Calculated properties

Formula; System; Functional; Remark; Neutral NH3 removal energy at frozen geometry [eV]
aminated monoclinic HfO2(001), with 3.8 bridging NH2 and 3.8 bridging OH per nm², then modified (added HF: 5.7 per nm²); recoil ejection of NH3 from the surface, kick to the intact NH3 along the outward normal, no covalent anchoring, N sitting 0.73 Å lower than the highest atom, cell area 1.06 nm², 0 K; r²SCAN+rVV10 on r²SCAN geometries; not checked against measurements; 0.80